Simulation summary

When a nearest-neighbor Si(Hf)–Va(O) pair in monoclinic hafnium oxide [No. 14] (on the O site with 3 Hf neighbours at a mean 2.08 Å, net spin 0 μB at charge +2 and 1 μB at charge +1) is calculated with DD-r2SCAN (remark: one charge is never the lowest (negative U); the host also self-traps holes; such values missed their lab check), the vertical photoluminescence energy for hole capture at charge +1 is 3.21 eV and the vertical valence-band-to-defect transition energy, initial charge +2 is 6.06 eV. When a free-standing (-101) film of 8 cation layers cut from monoclinic (P21/c) ZrO2 (with 4 H2O taken up on each face per 35 Å² cell) is calculated with r2SCAN+rVV10 (remark: not checked against measurements; some molecules are loosely bound and turn easily; sensitive to the arrangement of H; the k-mesh can miss a band edge), the electron affinity from the bulk CBM, averaged over both surfaces is 2.86 eV. We ran r2SCAN+rVV10 on gadolinium-doped HfO2 in the polar Pca2_1 phase, Gd on 12.5% of cation sites with compensating V_O on 3.12% of O sites (clamped to the polar phase's (001) plane at 0% biaxial strain, in its own lowest orientation, one quasi-random Hf28Gd4O62 cell) (remark: not checked against measurements) and found that its energy referenced to the polar Pca21 film is 0.0 meV per formula unit. We ran PBEsol on HSE06 geometries on a nearest-neighbor Fe(Ga)–Ge(Ga) pair in gallium nitride (charge 0, spin 2, about C1 symmetry, nucleus: Ga with 4 N at 1.94 to 1.95 Å, 3.22 Å from the atom with the most spin) and found that its atomic spin population (Voronoi partitioning) is 0.009 electrons. When Al(CH3)3 adsorbed on Ru(0001) precovered with 5.9 Cl per nm² (1.02 nm² cell) is calculated with optB88-vdW//rev-vdW-DF2 (remark: the same calculation in rev-vdW-DF2 missed its lab check on clean surfaces), the adsorption energy ΔE_ads (exothermic negative) is -1.27 eV. When CH3O coadsorbed with acac on Rh(111) (acac preadsorbed at 1.9 nm⁻²) (1.57 nm² cell, acac: acetylacetonate) is calculated with optB88-vdW//rev-vdW-DF2 (remark: the same calculation in rev-vdW-DF2 missed its lab check on clean surfaces), the formation energy referenced to gas-phase CH4, H2O and H2 is 0.69 eV. We ran r²SCAN on a nearest-neighbor Al(Sc)–Zr(Sc) pair in C-type scandium oxide (in its lowest form at each charge) (remark: not checked against measurements) and found that its defect relaxation volume in charge state +1 at EF = E_VBM is -6.5 Å³, its relaxation volume (charge state +1, electron reservoir at the CBM) is -5.2 Å³, its biaxial strain coefficient of the defect formation energy ((001) plane, tensile positive), lowest value over all orientations, charge state +1, Fermi energy at the valence-band edge is 79 meV/%, its (dE_f/dε_∥)_max over orientations, (001) biaxial strain, tension positive, q = +1, EF = E_VBM is 83 meV/%, its lowest slope of formation energy vs. tensile strain among defect orientations, uniaxial stress along [110], charge +1, Fermi level at the valence band maximum is 24 meV/% and its max. dE_f/dε over orientations (uniaxial stress ∥ [110], tensile ε > 0, q = +1, EF = E_VBM) is 37 meV/%. When the gas-phase AlHF2···BH3 adduct formed prior to ligand exchange to AlH2F and BH2F (singlet) is calculated with ωB97M-V//ωB97X-D3(BJ) (remark: not checked against measurements), the enthalpy change from the free reactants at 298 K is -142.9 kJ/mol. When a nearest-neighbor Hf(Al)–Va(N) pair in aluminum nitride (net spin 1 μB at charge +3 and 0 μB at charge +2) is calculated with r²SCAN (remark: the pair isn't bound at some charges; one charge would lose its carrier to a band; such values missed their lab check), the free-to-bound emission linewidth at 0 K (electron capture in charge state +3) is 0.47 eV. We ran HSE on an interstitial O2 molecule in amorphous In-Ga-Zn oxide (In:Ga:Zn = 2:1:2) (at a site beside a void where it rests at charge 0 as a triplet O2 molecule, with O bonded to no metal, and O bonded to no metal, Fermi level at the conduction band minimum, against O2 gas) (remark: a learned potential made the glass; not checked against measurements, and a related check on crystals missed; without dispersion; one site in one model; includes a lasting rearrangement of the glass) and found that its energy required to form the defect in charge state 0 is 1.30 eV. We ran HSE06 ΔSCF on r2SCAN+rVV10 geometries on a C atom (bonded to H, 2 C and Co; one of 5 alike) of intact adsorbed CoCp(CO)2 on bare (0001) face of beta-Si3N4 (coverage 0.67 per nm²) (remark: not checked against measurements; the surface is metastable, as it has a lower form) and found that its core-level C 1s binding-energy shift (relative to C bonded to H, 2 C and Co in gaseous CoCp(CO)2) is -0.45 eV. We ran optB88-vdW//rev-vdW-DF2 on the surface reaction SiH2Cl2(ads) → SiH2Cl(ads) + Cl(ads) on Ni/Si-terminated NiSi(111) initially covered with CO at 8.6 per nm² (1.16 nm² cell) (remark: the same calculation in rev-vdW-DF2 missed its lab check on clean surfaces' barriers; the barrier may be too high, as the path starts above the reactants' lowest state; the layer rearranges into a higher form than its reference, and a lower one may exist) and found that its energy of the activated complex relative to the reactant in the gas phase is 2.72 eV. We ran r2SCAN on HSE06 geometries on a nearest-neighbor C(O)–C(O) pair in alpha-alumina [No. 167] (charge +1, spin 1/2, about C1 symmetry, nucleus: Al with 3 O at 1.74 to 1.80 Å and 2 C at 2.02 to 2.06 Å, 2.02 Å from the atom with the most spin) and found that its ²⁷Al quadrupolar coupling constant is -9.30 MHz and its atomic spin population (Voronoi partitioning) is 0.015 electrons. We ran r2SCAN+rVV10 on the reaction Si-C + CH3OH → Si-OCH3 + H-C of one molecule with one Si-C bond in SiOCN (amorphous, 11 at% H, model formula Si40O40N18C10H14) (at one 1.86 Å bond picked as typical, with the attacked Si bonded to 2 O, 1 N and 1 C, and the leaving C to 2 H and 2 Si at angles of 109°, 110° and 112° to the bond, in the product) (remark: the glass is a bond-switching model; other bonds change too) and found that its Si···C separation of the attacked centre and the leaving atom is 3.01 angstrom, its distance from the molecule-derived O to the attacked Si site is 1.73 angstrom, its r(O_mol···H_transferred) is 2.46 angstrom and its d(C_leaving–H_transferred) is 1.09 angstrom. When an In atom (bonded to 5 O at 2.07 to 2.17 Å) in amorphous In-Ga-Zn oxide (In:Ga:Zn = 1:4:1) (defect-free, quenched sample 5) is calculated with r²SCAN (remark: such values missed their lab check, which had only other elements; a learned potential made the glass), the ¹¹⁵In quadrupole coupling C_Q (eQV_zz/h) is -201 MHz and the asymmetry ηQ of the quadrupole coupling tensor is 0.74. We ran r2SCAN-D4//ωB97X-D3(BJ) on the reactant complex of the gas-phase ligand exchange Pt(acac)2 + AlI3 → Pt(acac)I + Al(acac)I2 (singlet; acac: acetylacetonate) (remark: not checked against measurements) and found that its enthalpy change from the free reactants at 298 K is -98.1 kJ/mol. When an O atom (bonded to 1 In and 2 Ga; 3.13 Å from the defect) at interstitial H (charge +1; as a hydroxyl; nearest metals Ga at 2.5 Å, In at 2.6 Å, Ga at 2.6 Å, In at 2.6 Å and Ga at 2.7 Å) in amorphous InGaO_x (In/Ga = 1/5) is calculated with LAK on r2SCAN geometries (remark: such values missed their lab check; a learned potential made the glass), the ¹⁷O C_Q is 4.31 MHz. When the gas-phase dissociative electron attachment e⁻ + Ti(CH2tBu)Cl3 → Ti(CH2tBu)Cl2 + Cl⁻ is calculated with r2SCAN-D4//ωB97X-D3(BJ) (remark: not checked against measurements), the thermochemical threshold Eth(0 K) is 0.96 eV. When one impact of a neutral 50 eV Ar atom on F/Si(100)-(2×1) (two F per dimer, one on each atom) (incident along the normal, aimed at a point 0.1 Å from the highest Si atom, on a line that passes 0.59 Å from F 1.5 Å above the top and 0.10 Å from Si at the top, slab at 0 K) is calculated with RPBE on r2SCAN geometries (remark: not checked against measurements; one trajectory, not a mean), the ΔE from the pre-impact slab and free projectile to the relaxed slab and everything that left it, at rest is 3.75 eV. We ran HSE06 on r2SCAN geometries on an H atom (neighbours Zn at 1.65 Å (which has 3 O), In at 1.97 Å (5 O); nearest O at 2.69 and 2.82 Å) at an O vacancy holding one H (charge +1; as H on metal; the missing O was bonded to 3 In and 1 Zn; nearest metals Zn at 1.8 Å, In at 2.2 Å, In at 2.3 Å, In at 2.8 Å and In at 2.9 Å) in amorphous InZnO_x (In/Zn = 1/1) (remark: such values missed their lab check, which had only other elements; a learned potential made the glass) and found that its C_Q(²H) is 0.045 MHz and its asymmetry ηQ of the quadrupole coupling tensor is 0.85. We ran r2SCAN+rVV10 on the reaction H* + H* → H2(g) (recombinative desorption) at the two atoms of the upper terrace's last dimer (Si-H and Ge-H) on hydrogen-terminated Si(001)-2×1 surface with SB steps in the rebonded configuration (4.73 nm² cell) and found that its ZPE correction to the barrier is -0.10 eV and its ZPE contribution to the reaction energy, taken to the separated products is -0.15 eV. When the point defect O(i) in Pt2Al3 [No. 164] (having pushed one Pt off its site) is calculated with r²SCAN, the displacement of the O atom from the nearest ideal Pt lattice site is 1.38 angstrom. When one H2 molecule on free-standing graphene with a 16-atom hole (four rings, fused as in pyrene) whose 10 rim atoms are replaced by O (in its physisorption well) is calculated with r2SCAN+rVV10, the maximum atomic displacement in the sheet is 0.01 angstrom and the total spin magnetic moment is 0.00 μB. We ran harmonic transition-state theory on rev-vdW-DF2 on the reaction SiH2F2* → SiH2F* + F* on Co/Si-terminated CoSi2(110) (remark: this method missed its lab check on barriers; a lower path, on which other bonds change too, may exist; it probably has a faster way to split; a reactant or product has no intact minimum) and found that its log10 of the backward rate constant in site⁻¹ s⁻¹ at 300 °C and unit coverages is 0.2. We ran harmonic transition-state theory on r2SCAN+rVV10//rev-vdW-DF2 on the reaction Ni(dmap)2* → Ni(CH3N(CH3)CH2C(CH3)O)(dmap)* + H* on Al/Ni-terminated NiAl(110) precovered with 1.8 dmap per nm² (1.64 nm² cell, dmap: 1-dimethylamino-2-propoxide) (remark: the same calculation in rev-vdW-DF2 missed its lab check on clean surfaces' barriers; the barrier may be too high, as the path starts above the reactants' lowest state; the layer rearranges into a higher form than its reference, and a lower one may exist; the search may have missed a lower arrangement of the layer; may be too fast, as any rise to the separated fragments isn't counted) and found that its log10(kf/s⁻¹) at 200 °C is -2.6, its log10(kf/s⁻¹) at 300 °C is 0.1, its log10(kf/s⁻¹) at 400 °C is 2.1 and its decadic logarithm of the reactive sticking coefficient at 300 °C in the absence of blocking by the layer is -10.7. When an O atom (bonded to 2 Ga and 2 Zn; 2.62 Å from the defect) at an O vacancy holding one H (charge +1; as H on metal; the missing O was bonded to 1 Ga and 3 Zn; nearest metals Ga at 1.8 Å, Zn at 2.0 Å, Zn at 2.3 Å, Zn at 2.8 Å and Ga at 3.4 Å) in non-crystalline In–Ga–Zn oxide with [In]:[Ga]:[Zn] = 1:3:6 is calculated with r²SCAN (remark: not checked against measurements; a learned potential made the glass; without the cell's charged background, about 0.2 eV higher per unit of positive charge; with the core hole its sign may differ), the O 1s BE shift (initial state only) vs. mean O BE of the defect-free film is 0.14 eV and the initial-state contribution to the O 1s binding energy shift, referenced to the same atom with no defect present is 0.18 eV. We ran transition-state theory on HSE06-D3(BJ)//r2SCAN+rVV10 with a ωB97M-V cluster correction on the reaction O-InMe2* + glycol → O-InMe(OCH2CH2OH)* + CH4 (co-reactant's ligand exchange; following O-H* + InMe3 → O-InMe2* + CH4; the grafted In is bonded to one O and one OH of the surface) on α-cristobalite SiO2(101) surface with 4.9 single silanol groups/nm² (1.63 nm² cell) (remark: r2SCAN+rVV10 missed its lab check on barriers) and found that its log10 surface reaction rate constant (s⁻¹, from the adsorbed state, 100 °C) is -3.8, its log10 surface reaction rate constant (s⁻¹, from the adsorbed state, 200 °C) is -0.4, its log10 surface reaction rate constant (s⁻¹, from the adsorbed state, 300 °C) is 1.8 and its log10 surface reaction rate constant (s⁻¹, from the adsorbed state, 400 °C) is 3.3. We ran RPBE ΔSCF on r2SCAN+rVV10 geometries on a surface Co atom (bonded to 9 Co, and to N of the adsorbate; 0.2 Å above the adsorbate-free surface's top heavy atom; one of 2 alike) beside intact adsorbed benzotriazole on adsorbate-free Co(0001) (coverage 1.19 per nm²) (remark: its lab check passed, but had no case like this; about the mean of a spin-split line) and found that its ΔBE(Co 2p3/2) vs. the substrate peak is -0.15 eV. When the reaction Sc(Me-amd)Cp2(g) + 4 [Al(CH3)2Cl]2(g) → Al3Sc(s) + AlCp(g) + 4 Al(CH3)Cl2(g) + 19/2 C2H4(g) + 2 HCN(g) + 5 H2(g) (Me-amd: N,N'-dimethylacetamidinate) is calculated with optB88-vdW//rev-vdW-DF2 (remark: this method missed its lab check, putting depositions too far uphill), the ΔE_elec of reaction is 19.44 eV, the thermodynamic driving force as ΔG of reaction at 200 °C, each gas at 1 bar is 7.18 eV, the thermodynamic driving force as ΔG of reaction at 300 °C, each gas at 1 bar is 4.95 eV and the thermodynamic driving force as ΔG of reaction at 400 °C, each gas at 1 bar is 2.74 eV. When the reaction Si-O + H2 → Si-H + H-O of one molecule with one Si-O bond in a-MgSiO3 (mean over 3 typical bonds) is calculated with r2SCAN on r2SCAN+rVV10 geometries (remark: the same calculation in r2SCAN+rVV10 missed its lab check on reaction energies; a learned potential made the glass; the search is unsure in glasses with a metal), the reaction energy relative to the gas-phase molecule and the pristine glass (negative = exothermic) is 1.84 eV. We ran r2SCAN+rVV10 on the reaction Te-O + NH3 → Te-NH2 + H-O of one molecule with one Te-O bond in a-TeO2 (at one 1.99 Å bond picked as typical, with the attacked Te bonded to 4 O, and the leaving O to 2 Te at an angle of 123° to the bond) (remark: this method missed its lab check on reaction energies; a learned potential made the glass; other bonds change too; the attacked bond doesn't fully break) and found that its Gibbs energy of reaction ΔrG (25 °C, all partial pressures 1 bar) is 1.27 eV, its Gibbs energy of reaction ΔrG (400 °C, all partial pressures 1 bar) is 1.93 eV and its Gibbs energy of reaction ΔrG (900 °C, all partial pressures 1 bar) is 2.78 eV. We ran r2SCAN+rVV10 on single Sr atom on freestanding 1T-HfS2 monolayer with two S vacancies at nearest sites on opposite faces (where it lands, in a periodic sheet of 46 atoms) (remark: the spin state depends on the k-mesh) and found that its ε_HOMO relative to E_vac on the atom's side is -3.90 eV and its bottom empty electronic level, measured from the vacuum level on the side where the atom sits is -3.80 eV.